formula  space group  system  method  remark  result
Sb$_{2}$S$_{3}$  -  two-dimensional structure, -1.6% uniaxial strain along a shortest lattice vector  DFT (PBEsol)  -  computed band gap 0.6 eV
rhombohedral Ru$_{4}$GeSi$_{3}$  R3  -  PET-OMat-S (machine-learned potential)  -  formation energy -0.5 eV atom⁻¹
WSeTe  -  two-dimensional structure, +1% biaxial strain in its plane  DFT (PBEsol)  -  lowest Γ-point phonon frequency excluding acoustic modes (imaginary reported as negative) 139.8 cm^-1
tetragonal Lu$_{2}$Pd$_{2}$Sn  P4/mbm  -  PET-OMat-S (machine-learned potential)  -  formation energy -0.9 eV atom⁻¹
orthorhombic Zn$_{2}$Pd$_{3}$  Fmmm  -  DFT (PBE)  doubtful: it relaxed to a cell whose proportions differ from the given one's by over 8%  average volume per atom 15 A^3/atom
orthorhombic AgCuCd  Imma  -  PBE+SOC  -  electronic DOS in a window of about ±0.2 eV centered on the Fermi energy 0.346 states/eV per atom
trigonal TaNb$_{3}$Si$_{2}$C$_{6}$  P3m1  -  DFT (r2SCAN)  -  average volume per atom 13 A^3/atom
tetragonal Ba$_{2}$ZrTiO$_{6}$  P4mm  +1.5% biaxial strain in the (110) plane  DFT (PBE)  -  E$_{strain}$ 4.531 meV/atom; mean in-plane stress σ$_{∥}$ (positive = tensile) 3.509 GPa